Simulation summary

## C$_{7}$H$_{7}$N$_{5}$ (P2$_{1}$/c, No. 14)
r2SCAN+rVV10 shifted to the HSE06 gap results
refractive index at 589 nm (along a): 1.59
refractive index at 589 nm (along b): 1.96
refractive index at 589 nm (perpendicular to the ab plane): 2.01

## C15H22AlNO (P-1)
r2SCAN+rVV10 shifted to the HSE06 gap results
refractive index at 589 nm (at 28° from a): 1.56
refractive index at 589 nm (at 21° from b): 1.72
refractive index at 589 nm (nearly perpendicular to the ab plane): 1.93